Calculated properties

crystal; theory; specific interfacial energy [J m-2]
CdSe(10-10) covered by YS; DFT-r2SCAN; -0.74
ScCu on AlN(10-10); DFT-r2SCAN; 0.29
LaSi2 on N-terminated diamond(110); DFT-r2SCAN; 4.20
Si(111) covered by HfSi, with As segregation; DFT-r2SCAN; 0.83
In₂AsP(001) covered by Na; DFT-r2SCAN; -0.69
Ge(001) covered by Pt₃Zn; DFT-r2SCAN; -0.30
Si(001) covered by α-FeSi₂, with In segregation; DFT-r2SCAN; 1.24
BAs(110) covered by Hf; DFT-r2SCAN; -1.19
6H-SiC(000-1) covered by Ca₂In; DFT-r2SCAN; 1.35
diamond(001) covered by V₃Pd; DFT-r2SCAN; 3.23
In₂AsP(110) covered by Er; DFT-r2SCAN; -4.01
Si(110) covered by Er₃Si₅, with Te segregation; DFT-r2SCAN; 0.43